GaInZnO4 (R3m, no. 160), tantalum-for-indium substitution
functional: r2SCAN meta-GGA
shortest Ta–O bond length, q = +2: 2.00 angstrom
off-center distance of the Ta dopant, charge state +2: 0.05 angstrom

α-cristobalite SiO2(101) slab terminated by 4.9 single Si–OH groups per nm² of surface, etch step (*O)2SiF2 + HBr(g) → (*O)SiBrF2 + *OH (HBr breaking the Si-O back bond; once the site has reacted with 1 HF), 1.63 nm² supercell
functional: r²SCAN+rVV10
length of the newly formed Si–Br bond in the product: 2.18 angstrom
length of the newly formed O–H bond in the product: 0.96 angstrom

decomposition of adsorbed SiBr2I to adsorbed SiBr2 and adsorbed I on the silicon-terminated (10-11) face of hexagonal MoSi2
functional: rev-vdW-DF2
remark: this method missed its lab check; the surface itself rearranges
activation energy (Ea) relative to the adsorbed reactant state: 0.09 eV

decomposition of surface-bound CH2CH(CH)O to surface-bound CH2CH(C)O and hydrogen adatom on Rh(211)
functional: optB88-vdW//rev-vdW-DF2
remark: the same calculation in rev-vdW-DF2 missed its lab check
activation energy (Ea) relative to the adsorbed reactant state: 0.58 eV

Y adatom defect in free-standing monolayer InSe
functional: HSE06 hybrid DFT
remark: the same atoms are lower as another defect; such sites, shapes and spins missed their lab check
nearest-neighbor Y–Se distance in charge state -1: 2.73 angstrom
vertical height of Y above the outermost atomic layer of the monolayer, charge state -1: 1.09 angstrom
atomic charge of Y by Bader partitioning, total charge -1: 1.76 e

reaction Ru(EtCp)(dmpd)* → Ru(EtCp)* + dmpd* on Ru(10-15) precovered with 11.8 H per nm², 1.69 nm² cell, dmpd: 2,4-dimethylpentadienyl
functional: harmonic transition-state theory on optB88-vdW//rev-vdW-DF2
remark: the same calculation in rev-vdW-DF2 missed its lab check on clean surfaces' barriers; may be too fast, as any rise to the separated fragments isn't counted
log10 kf(200 °C) in s⁻¹: 8.5
log10 kf(300 °C) in s⁻¹: 9.3
log10 kf(400 °C) in s⁻¹: 9.9
log10(reaction probability per collision from the gas) at 300 °C, site blocking by the layer ignored: 0.0

the reaction AlH2I* → AlH2* + I* on Cu(111)
functional: rev-vdW-DF2
transition-state Al–I bond length for the bond being broken: 3.70 angstrom
ν‡ (magnitude of the imaginary frequency, fixed slab): 42 cm^-1
transition-state net Bader charge of the adsorbate: 0.35 e
zero-point energy contribution to the forward activation barrier: -0.02 eV

oxygen vacancy (V_O) close to the interface between amorphous Al2O3 and amorphous InGaZn4O7, 3.0 Å from interface 2 in a-Al2O3, coordinated by 3 Al
functional: HSE06 hybrid DFT
remark: one site in one model
net spin moment, q = +2: 0.00 μB
smallest Al-Al interatomic distance across the vacant site (charge state +2): 3.35 angstrom

sapphire (Al2O3), gold-for-aluminum substitution, defect charge -2, Au in a relaxed off-site position, scattering by free carriers excluded, 1e20 defects per cm³, at 300 K within the RTA
functional: PBEsol (partly with r²SCAN force constants) + T-matrix and Boltzmann transport
remark: the same calculation in r2SCAN missed its lab check on dopants that give free carriers; the defect's scattering is probably a little low
frequency below which phonons contribute 50% of κL: 5.1 THz
mean free path below which phonons carry 50% of the heat: 30 nm

gaseous SbCl2(OMe), name: dichloro(methoxo)antimony
functional: binary-encounter-Bethe (BEB) theory on Hartree-Fock orbitals with an ωB97M-V threshold
remark: not checked against measurements
total EI cross section (12 eV): 0.209 Å²
total EI cross section (15 eV): 1.62 Å²
total EI cross section (20 eV): 4.80 Å²
total EI cross section (30 eV): 9.36 Å²
total EI cross section (50 eV): 13.1 Å²
total EI cross section (70 eV): 13.9 Å²

gas-phase reaction MoOI4 → MoOI3 + I
functional: ωB97M-V//PBE0-D3(BJ)
remark: spin-contaminated
BDE_298: 55.7 kJ mol⁻¹
ΔG (298 K, 1 bar): 15 kJ mol⁻¹
ΔG (500 K, 1 bar): -15 kJ mol⁻¹
ΔG (700 K, 1 bar): -44 kJ mol⁻¹

Cp adsorbed on Si-terminated NiSi2(111)
functional: rev-vdW-DF2
total net Bader charge summed over the adsorbate atoms: -0.53 e
adsorption-induced work function change at a coverage of one adsorbate per 1.15 nm²: -0.22 eV
highest harmonic wavenumber of the adsorbate: 3132 cm^-1

a single Al adatom on bare NiSi(010), in the setting Pnma, whose b is the shortest axis
functional: transition-state theory on r²SCAN+rVV10
remark: this method missed its lab check on barriers; the thin slab distorts; the surface is metastable, as it has a lower form
surface-diffusion hop rate per path, lowest-barrier direction, 25 °C: 0.012 s⁻¹
surface-diffusion hop rate per path, lowest-barrier direction, 100 °C: 11 s⁻¹
surface-diffusion hop rate per path, lowest-barrier direction, 250 °C: 26000 s⁻¹
surface-diffusion hop rate per path, lowest-barrier direction, 400 °C: 1.9e+06 s⁻¹

bare W(110), reaction [C2H5S]* + Mo(CO)6 → [C2H5S]Mo(CO)5* + CO at a full inhibitor layer of ethanethiol (bound by EtSH → C2H5S* + ½ H2; 6.1 per nm²), less one molecule per cell,, 1.48 nm² cell
functional: optB88-vdW//r²SCAN+rVV10
remark: not checked against measurements; other bonds change too
reaction energy with the products still adsorbed, referenced to the separated reactants: -0.03 eV
overall energy change of reaction from isolated reactants to isolated products: 0.00 eV

intermediate of the gas-phase ligand exchange Ir(MeCp)(chd) + AlH3 → IrH(chd) + AlH2(MeCp), singlet, with both the old and the new bonds; chd: 1,3-cyclohexadiene
functional: ωB97X-D3(BJ)
distance between the Ir and C atoms whose bond is broken in the reaction: 2.29 angstrom
MBO of the Ir–C bond that breaks in the reaction: 0.89
distance between the Al and H atoms whose bond is broken in the reaction: 1.86 angstrom
MBO of the Al–H bond that breaks in the reaction: 0.42
distance between the Ir and H atoms that become bonded in the reaction: 1.71 angstrom
Ir–H Mayer BO (bond made in the reaction): 0.50

amorphous HfO2 with a surface OH concentration of 6.7 per nm², reaction O-H* + AlMe2(OiPr) → O-AlMe(OiPr)* + CH4 (first ligand exchange), surface cell area 1.19 nm²
functional: r²SCAN+rVV10
remark: one patch of a glass that a learned potential made
Al-O bond length of the newly formed bond in the product: 1.84 angstrom